When 1H-MoS2 monolayer, free-standing, with two side-by-side S vacancies in the upper S plane and one Ag atom (adsorbed from above) is calculated with r2SCAN+rVV10, the Bader charge of Ag is 0.12 e, the Hirshfeld moment of Ag is 0.04 μB, the net spin moment is 1 μB and the shortest Ag-Mo distance is 2.80 Å. We ran LC-ωPBE-D3(BJ)/SMD//B3LYP-D4 on the aqueous cleavage of the Si-O bond of Si(OSiH3)(OH)F-OSiH3 (a cluster model of SiO2) by acid hydrolysis with H3O⁺ (3 further explicit waters, etchant at 1 mol/L, associative path) (remark: this method missed its lab check; probably too high, as the hydronium must stay beside the bond) and found that its Gibbs energy of the reactant complex relative to the separated reactants (25 °C) is 38.3 kJ/mol, its Gibbs energy of the first transition state relative to the separated reactants (Si-O forms, 25 °C) is 68.7 kJ/mol, its Gibbs energy of the first intermediate relative to the separated reactants (adduct, 25 °C) is 69.8 kJ/mol, its Gibbs energy of the second transition state relative to the separated reactants (2 H transfers, 25 °C) is 81.1 kJ/mol, its Gibbs energy of the second intermediate relative to the separated reactants (adduct, 25 °C) is 77.9 kJ/mol and its Gibbs energy of the third transition state relative to the separated reactants (Si-O breaks, 25 °C) is 83.9 kJ/mol. When the reaction [C4H10O3P]* + Mo(CO)6 → [C4H10O3P]Mo(CO)5* + CO at a full inhibitor layer of butylphosphonic acid (bound by BuPO3H2 + OH* → PC4H10O3* + H2O; 5.4 per nm²), less one molecule per cell, on amorphous Al2O3 film surface with an areal OH density of 7.2/nm² (lateral cell area 1.11 nm², under 10 Pa of gas) is calculated with transition-state theory on HSE06-D3(BJ)//r2SCAN+rVV10 (remark: not checked against measurements; no saddle was found; one patch of a glass that a learned potential made; the products lie above the transition state; the reference layer relaxed to a lower form; the slab has a lower form; with estimated vibrations), the log10 of the reaction probability per collision (250 °C) is -16.5. We ran r2SCAN+rVV10 on the etch step (*O)3Si(OH) + HF(g) → (*O)3SiF + H2O(g) (HF replacing OH) on amorphous SiO2 with 1.4 × 10¹⁴ free OH groups/cm² (initial coordination shell of the reacting Si: 4 O at 1.62, 1.63, 1.65 and 1.66 Å, scissile bond 1.62 Å, supercell area 1.45 nm²) (remark: one patch of a glass that a learned potential made; one site of one small amorphous model; the surface is metastable, as it has a lower form; charges from the smooth valence density) and found that its Bader charge of the reacting Si atom at the transition state is 3.25 e, its Bader charge of the reacting O atom at the transition state is -1.42 e, its Bader charge of the reacting F atom at the transition state is -0.79 e and its Bader charge of the reacting H atom at the transition state is 0.69 e. When wurtzite-structure GaN containing 16.7 at.% zinc and 16.7 at.% hafnium relative to total cations (stress-free, Ga32Zn8Hf8N48 SQS supercell, one configuration) is calculated with r2SCAN+rVV10 (remark: this method missed its lab check), the optical permittivity perpendicular to c is 5.91 and the optical permittivity along c is 6.10. We ran LAK on r2SCAN geometries on a Ga atom (bonded to 4 O at 1.81 to 1.93 Å) in amorphous InGaZnO4 (cooled at 3 K/ps) (defect-free, quenched sample 2) (remark: such values missed their lab check; a learned potential made the glass) and found that its quadrupole coupling C_Q of ⁷¹Ga is -16.6 MHz. We ran optB88-vdW on rev-vdW-DF2 geometries on an ordered monolayer of the phosphonic acid C18H39O3P (R-PO(OH)2 → RPO3H* + H*, R = octadecyl, H* on a surface anion) on HfO2(001) (monoclinic, clean surface) (remark: not checked against measurements; a small difference, which magnifies errors; at one density or more, protons moved, so the layer isn't quite the equation's product; at one density or more, includes a rearrangement of the surface) and found that its reaction energy per added molecule (on going from 2.53 to 3.79 per nm², negative if favourable) is -5.3 eV. We ran ωB97M-V//ωB97X-D3(BJ) on electron-impact cracking of CF3CF2CH3 gas to CH3CF2CF2⁺ + F + 2e⁻ (parent molecule: 1,1,1,2,2-pentafluoropropane) and found that its thermochemical threshold energy at 0 K is 13.86 eV. We ran r2SCAN+rVV10 on O3 on clean In0.5Ga0.5As(110) (associative (non-dissociative) adsorption at 0.69 nm⁻²) (remark: the alloy is an ordered stand-in; at best metastable, as a reacted form is lower in r2SCAN+rVV10) and found that its net Bader charge on the adsorbate is -1.24 e and its vacuum level shift on adsorption is 0.32 eV. When the reaction RhCl* → Rh* + Cl* on Si-terminated MnP-type RhSi(011) (axes b < a < c) is calculated with optB88-vdW//rev-vdW-DF2 (remark: the same calculation in rev-vdW-DF2 missed its lab check), the activation barrier from the adsorbed reactant is 0.26 eV. We ran r2SCAN+rVV10 on an O atom (bonded to C, and to Rh of the surface; accepting an H bond from O) of intact adsorbed hexafluoroacetylacetone (enol) on adsorbate-free Rh(111) (surface concentration Γ = 1.01 nm⁻²) and found that its bond length O-C is 1.37 Å, its bond length O-Rh (to the surface) is 2.05 Å, its hydrogen-bond length from H to its acceptor (accepted from O) is 1.65 Å and its height above the adsorbate-free surface's top heavy atom is 2.0 Å. When a single Ru adatom on two layers of pseudomorphic Ta on Mo(110) is calculated with r2SCAN+rVV10 (remark: this method missed its lab check on metal adatoms; the added element's arrangement is assumed), the adsorption energy from the free atom (negative if bound) is -6.602 eV.